Relaxed structures from a DFT study of interstitial He at the threading edge (a-type) dislocation in SiC (P63mc)

They can include metastable forms and reference structures, such as a clean host or a free molecule. Learned potentials proposed many of the starting structures, and made any amorphous part.

The defect in the perfect supercell (C240HeSi240), relaxed in r2SCAN:
481
Lattice="15.3883 -15.992 0 15.3883 15.992 0 0 0 10.0766" pbc="T T T"
Si 15.388 -15.984 0.01
Si 3.081 0.002 0
Si 27.695 0.002 0
Si 15.388 10.657 0
Si 13.843 13.323 0.01
Si 16.934 13.323 0.01
C 15.388 -15.987 1.895
C 13.847 -13.322 1.887
C 16.929 -13.322 1.887
C 12.31 -10.659 1.887
C 15.388 -10.659 1.888
C 18.467 -10.659 1.887
C 7.694 -7.996 1.887
C 10.772 -7.995 1.887
C 13.849 -7.995 1.887
C 16.927 -7.995 1.887
C 20.005 -7.995 1.887
C 6.157 -5.331 1.888
C 9.234 -5.33 1.887
C 12.311 -5.33 1.887
C 15.388 -5.33 1.887
C 18.466 -5.33 1.887
C 21.543 -5.33 1.887
C 24.62 -5.331 1.888
C 4.621 -2.665 1.887
C 7.696 -2.665 1.887
C 10.773 -2.665 1.887
C 13.85 -2.665 1.887
C 16.927 -2.665 1.887
C 20.004 -2.665 1.887
C 23.08 -2.665 1.887
C 26.156 -2.665 1.887
C 3.082 0.003 1.885
C 6.157 0 1.887
C 9.234 0 1.887
C 12.311 0 1.887
C 15.388 0 1.887
C 18.465 0 1.887
C 21.543 0 1.887
C 24.619 0 1.887
C 27.695 0.003 1.885
C 4.618 2.667 1.887
C 7.695 2.665 1.887
C 10.772 2.665 1.887
C 13.85 2.665 1.887
C 16.927 2.665 1.887
C 20.005 2.665 1.887
C 23.082 2.665 1.887
C 26.159 2.667 1.887
C 6.156 5.331 1.887
C 9.233 5.33 1.887
C 12.31 5.33 1.887
C 15.388 5.33 1.887
C 18.466 5.33 1.887
C 21.544 5.33 1.887
C 24.621 5.331 1.887
C 7.694 7.996 1.887
C 10.771 7.994 1.887
C 13.849 7.994 1.887
C 16.928 7.994 1.887
C 20.006 7.994 1.887
C 12.308 10.658 1.887
C 15.388 10.656 1.885
C 18.468 10.658 1.887
C 13.846 13.324 1.895
C 16.931 13.325 1.895
Si 15.388 -14.206 2.514
Si 13.848 -11.546 2.518
Si 16.928 -11.546 2.518
Si 9.233 -8.884 2.518
Si 12.31 -8.883 2.518
Si 15.388 -8.883 2.518
Si 18.466 -8.883 2.518
Si 21.543 -8.884 2.518
Si 7.695 -6.22 2.518
Si 10.772 -6.218 2.518
Si 13.85 -6.218 2.518
Si 16.927 -6.218 2.518
Si 20.004 -6.218 2.518
Si 23.081 -6.22 2.518
Si 6.159 -3.554 2.518
Si 9.235 -3.554 2.518
Si 12.311 -3.553 2.518
Si 15.388 -3.553 2.518
Si 18.465 -3.553 2.518
Si 21.542 -3.554 2.518
Si 24.618 -3.554 2.518
Si 1.545 -0.884 2.52
Si 4.619 -0.888 2.518
Si 7.696 -0.888 2.518
Si 10.773 -0.888 2.518
Si 13.85 -0.888 2.518
Si 16.927 -0.888 2.518
Si 20.004 -0.888 2.518
Si 23.081 -0.888 2.518
Si 26.158 -0.888 2.518
Si 29.231 -0.885 2.52
Si 3.079 1.779 2.518
Si 6.156 1.777 2.518
Si 9.233 1.777 2.518
Si 12.311 1.777 2.518
Si 15.388 1.777 2.518
Si 18.466 1.777 2.518
Si 21.543 1.777 2.518
Si 24.621 1.777 2.518
Si 27.697 1.779 2.518
Si 4.617 4.444 2.518
Si 7.694 4.442 2.518
Si 10.772 4.442 2.518
Si 13.85 4.442 2.518
Si 16.927 4.442 2.518
Si 20.005 4.442 2.518
Si 23.082 4.442 2.518
Si 26.16 4.443 2.518
Si 9.232 7.106 2.518
Si 12.31 7.106 2.518
Si 15.388 7.106 2.518
Si 18.466 7.106 2.518
Si 21.544 7.106 2.518
Si 10.769 9.77 2.518
Si 13.849 9.77 2.518
Si 16.928 9.771 2.518
Si 20.007 9.77 2.518
Si 12.303 12.434 2.514
Si 15.388 12.43 2.52
Si 18.474 12.434 2.514
C 15.388 -14.185 4.407
C 13.847 -11.542 4.413
C 16.929 -11.542 4.413
C 9.234 -8.884 4.413
C 12.31 -8.881 4.413
C 15.388 -8.882 4.413
C 18.466 -8.881 4.413
C 21.543 -8.884 4.413
C 7.696 -6.22 4.413
C 10.773 -6.218 4.413
C 13.85 -6.218 4.413
C 16.927 -6.218 4.413
C 20.004 -6.218 4.413
C 23.08 -6.22 4.413
C 6.163 -3.555 4.413
C 9.236 -3.554 4.413
C 12.312 -3.553 4.413
C 15.388 -3.553 4.413
C 18.465 -3.553 4.413
C 21.541 -3.554 4.413
C 24.614 -3.555 4.413
C 1.552 -0.881 4.407
C 4.621 -0.889 4.414
C 7.697 -0.888 4.413
C 10.773 -0.888 4.413
C 13.85 -0.888 4.413
C 16.927 -0.888 4.413
C 20.004 -0.888 4.413
C 23.08 -0.888 4.413
C 26.156 -0.889 4.414
C 29.225 -0.881 4.407
C 3.079 1.781 4.413
C 6.156 1.777 4.413
C 9.233 1.777 4.413
C 12.311 1.777 4.413
C 15.388 1.777 4.413
C 18.466 1.777 4.413
C 21.543 1.777 4.413
C 24.621 1.777 4.413
C 27.697 1.781 4.414
C 4.617 4.444 4.413
C 7.694 4.442 4.413
C 10.771 4.441 4.413
C 13.85 4.442 4.413
C 16.927 4.442 4.413
C 20.005 4.441 4.413
C 23.083 4.442 4.413
C 26.16 4.444 4.413
C 9.231 7.105 4.413
C 12.309 7.105 4.413
C 15.388 7.106 4.413
C 18.467 7.105 4.413
C 21.546 7.105 4.413
C 10.767 9.767 4.413
C 13.847 9.769 4.413
C 16.93 9.769 4.413
C 20.01 9.767 4.413
C 12.284 12.423 4.407
C 15.388 12.424 4.407
C 18.492 12.423 4.406
Si 15.388 -15.937 5.02
Si 13.843 -13.315 5.038
Si 16.934 -13.315 5.038
Si 12.309 -10.657 5.037
Si 15.388 -10.657 5.037
Si 18.468 -10.657 5.037
Si 7.695 -7.997 5.037
Si 10.772 -7.994 5.037
Si 13.849 -7.994 5.037
Si 16.927 -7.994 5.037
Si 20.005 -7.994 5.037
Si 6.158 -5.332 5.037
Si 9.234 -5.33 5.037
Si 12.311 -5.33 5.037
Si 15.388 -5.33 5.037
Si 18.465 -5.33 5.037
Si 21.542 -5.33 5.037
Si 24.618 -5.332 5.037
Si 4.63 -2.665 5.038
Si 7.699 -2.665 5.037
Si 10.774 -2.665 5.037
Si 13.85 -2.665 5.037
Si 16.927 -2.665 5.037
Si 20.003 -2.665 5.037
Si 23.078 -2.665 5.037
Si 26.147 -2.665 5.038
Si 3.082 0.003 5.037
Si 6.158 0 5.037
Si 9.235 0 5.037
Si 12.311 0 5.037
Si 15.388 0 5.037
Si 18.465 0 5.037
Si 21.542 0 5.037
Si 24.619 0 5.037
Si 27.695 0.002 5.037
Si 4.618 2.668 5.037
Si 7.695 2.665 5.037
Si 10.772 2.665 5.037
Si 13.85 2.665 5.037
Si 16.927 2.665 5.037
Si 20.005 2.665 5.037
Si 23.082 2.665 5.037
Si 26.159 2.668 5.037
Si 6.156 5.331 5.037
Si 9.232 5.329 5.037
Si 12.31 5.329 5.037
Si 15.388 5.33 5.037
Si 18.466 5.329 5.037
Si 21.544 5.329 5.037
Si 24.621 5.331 5.037
Si 7.693 7.995 5.037
Si 10.769 7.992 5.037
Si 13.848 7.993 5.037
Si 16.928 7.993 5.037
Si 20.007 7.992 5.037
Si 12.304 10.65 5.038
Si 15.388 10.657 5.036
Si 18.473 10.65 5.038
Si 13.802 13.299 5.019
Si 16.974 13.3 5.019
He 15.39 14.215 5.676
C 15.388 -15.976 6.938
C 13.847 -13.321 6.926
C 16.929 -13.321 6.926
C 12.309 -10.658 6.926
C 15.388 -10.659 6.926
C 18.467 -10.658 6.926
C 7.695 -7.996 6.926
C 10.772 -7.995 6.926
C 13.849 -7.995 6.926
C 16.927 -7.994 6.926
C 20.005 -7.995 6.926
C 6.157 -5.332 6.926
C 9.234 -5.33 6.926
C 12.311 -5.33 6.926
C 15.388 -5.33 6.926
C 18.466 -5.33 6.926
C 21.543 -5.33 6.926
C 24.619 -5.332 6.926
C 4.622 -2.666 6.926
C 7.697 -2.665 6.926
C 10.773 -2.665 6.926
C 13.85 -2.665 6.926
C 16.927 -2.665 6.926
C 20.004 -2.665 6.926
C 23.08 -2.665 6.926
C 26.155 -2.666 6.926
C 3.079 0.001 6.928
C 6.157 0.001 6.926
C 9.234 0 6.926
C 12.311 0 6.926
C 15.388 0 6.926
C 18.466 0 6.926
C 21.543 0 6.926
C 24.62 0.001 6.926
C 27.698 0.001 6.928
C 4.618 2.667 6.926
C 7.695 2.665 6.926
C 10.772 2.665 6.926
C 13.85 2.665 6.926
C 16.927 2.665 6.926
C 20.005 2.665 6.926
C 23.082 2.665 6.926
C 26.159 2.667 6.926
C 6.156 5.331 6.926
C 9.233 5.33 6.926
C 12.311 5.33 6.926
C 15.388 5.33 6.926
C 18.466 5.33 6.926
C 21.544 5.33 6.926
C 24.621 5.331 6.926
C 7.694 7.996 6.926
C 10.77 7.994 6.926
C 13.849 7.994 6.926
C 16.928 7.994 6.926
C 20.006 7.994 6.926
C 12.307 10.657 6.926
C 15.388 10.66 6.928
C 18.469 10.657 6.926
C 13.836 13.319 6.938
C 16.941 13.319 6.938
Si 12.308 -12.435 7.557
Si 15.388 -12.435 7.557
Si 18.468 -12.435 7.557
Si 10.771 -9.771 7.557
Si 13.849 -9.771 7.557
Si 16.928 -9.771 7.557
Si 20.006 -9.771 7.557
Si 9.233 -7.107 7.557
Si 12.31 -7.107 7.557
Si 15.388 -7.107 7.557
Si 18.466 -7.107 7.557
Si 21.544 -7.107 7.557
Si 4.619 -4.443 7.557
Si 7.696 -4.442 7.557
Si 10.773 -4.442 7.557
Si 13.85 -4.442 7.557
Si 16.927 -4.442 7.557
Si 20.004 -4.442 7.557
Si 23.081 -4.442 7.557
Si 26.158 -4.443 7.557
Si 3.082 -1.779 7.561
Si 6.159 -1.776 7.557
Si 9.235 -1.777 7.557
Si 12.311 -1.777 7.557
Si 15.388 -1.777 7.557
Si 18.465 -1.777 7.557
Si 21.542 -1.777 7.557
Si 24.618 -1.776 7.557
Si 27.695 -1.779 7.561
Si 1.539 0.894 7.561
Si 4.617 0.889 7.556
Si 7.695 0.889 7.557
Si 10.773 0.888 7.557
Si 13.85 0.888 7.557
Si 16.927 0.888 7.557
Si 20.004 0.888 7.557
Si 23.081 0.889 7.557
Si 26.16 0.889 7.556
Si 29.238 0.894 7.561
Si 6.156 3.554 7.557
Si 9.233 3.553 7.557
Si 12.311 3.553 7.557
Si 15.388 3.553 7.557
Si 18.466 3.553 7.557
Si 21.543 3.553 7.557
Si 24.62 3.554 7.557
Si 7.694 6.219 7.557
Si 10.771 6.217 7.557
Si 13.85 6.218 7.557
Si 16.927 6.218 7.557
Si 20.005 6.218 7.557
Si 23.082 6.219 7.557
Si 9.232 8.884 7.557
Si 12.309 8.881 7.557
Si 15.388 8.884 7.556
Si 18.467 8.881 7.557
Si 21.544 8.884 7.557
Si 13.845 11.547 7.561
Si 16.931 11.547 7.561
Si 15.388 14.215 7.618
C 12.309 -12.436 9.451
C 15.388 -12.437 9.451
C 18.468 -12.436 9.451
C 10.771 -9.772 9.451
C 13.849 -9.772 9.451
C 16.927 -9.772 9.451
C 20.006 -9.772 9.451
C 9.233 -7.107 9.451
C 12.31 -7.107 9.451
C 15.388 -7.107 9.451
C 18.466 -7.107 9.451
C 21.544 -7.107 9.451
C 4.617 -4.443 9.452
C 7.695 -4.442 9.451
C 10.772 -4.442 9.451
C 13.85 -4.442 9.451
C 16.927 -4.442 9.451
C 20.004 -4.442 9.451
C 23.082 -4.442 9.451
C 26.159 -4.443 9.452
C 3.08 -1.776 9.456
C 6.157 -1.776 9.451
C 9.234 -1.777 9.451
C 12.311 -1.777 9.451
C 15.388 -1.777 9.451
C 18.465 -1.777 9.451
C 21.542 -1.777 9.451
C 24.619 -1.776 9.451
C 27.697 -1.776 9.456
C 1.541 0.891 9.456
C 4.619 0.89 9.451
C 7.695 0.889 9.451
C 10.773 0.888 9.451
C 13.85 0.888 9.451
C 16.927 0.888 9.451
C 20.004 0.888 9.451
C 23.081 0.889 9.451
C 26.158 0.89 9.451
C 29.236 0.891 9.456
C 6.156 3.555 9.451
C 9.234 3.554 9.451
C 12.311 3.553 9.451
C 15.388 3.553 9.451
C 18.466 3.553 9.451
C 21.543 3.554 9.451
C 24.62 3.555 9.451
C 7.695 6.219 9.451
C 10.772 6.218 9.451
C 13.849 6.218 9.451
C 16.927 6.218 9.451
C 20.005 6.218 9.451
C 23.082 6.219 9.451
C 9.233 8.884 9.451
C 12.31 8.882 9.451
C 15.388 8.882 9.451
C 18.466 8.882 9.451
C 21.544 8.884 9.451
C 13.849 11.547 9.456
C 16.928 11.547 9.456
C 15.388 14.215 9.484
Si 13.848 -13.324 10.075
Si 16.929 -13.324 10.075
Si 12.31 -10.66 10.075
Si 15.388 -10.66 10.075
Si 18.467 -10.66 10.075
Si 7.694 -7.996 10.075
Si 10.771 -7.995 10.075
Si 13.849 -7.995 10.075
Si 16.927 -7.995 10.075
Si 20.005 -7.995 10.075
Si 6.156 -5.331 10.075
Si 9.233 -5.33 10.075
Si 12.311 -5.33 10.075
Si 15.388 -5.33 10.075
Si 18.466 -5.33 10.075
Si 21.543 -5.33 10.075
Si 24.62 -5.331 10.075
Si 4.62 -2.665 10.075
Si 7.696 -2.665 10.075
Si 10.773 -2.665 10.075
Si 13.85 -2.665 10.075
Si 16.927 -2.665 10.075
Si 20.004 -2.665 10.075
Si 23.081 -2.665 10.075
Si 26.157 -2.665 10.075
Si 6.157 0.001 10.075
Si 9.234 0 10.075
Si 12.311 0 10.075
Si 15.388 0 10.075
Si 18.466 0 10.075
Si 21.543 0 10.075
Si 24.62 0.001 10.075
Si 4.618 2.666 10.075
Si 7.695 2.666 10.075
Si 10.772 2.665 10.075
Si 13.85 2.665 10.075
Si 16.927 2.665 10.075
Si 20.005 2.665 10.075
Si 23.082 2.666 10.075
Si 26.159 2.666 10.075
Si 6.156 5.331 10.075
Si 9.233 5.33 10.075
Si 12.311 5.33 10.075
Si 15.388 5.33 10.075
Si 18.466 5.33 10.075
Si 21.544 5.33 10.075
Si 24.621 5.331 10.075
Si 7.694 7.996 10.075
Si 10.771 7.995 10.075
Si 13.849 7.994 10.075
Si 16.927 7.994 10.075
Si 20.005 7.995 10.075
Si 12.309 10.659 10.075
Si 18.467 10.659 10.075
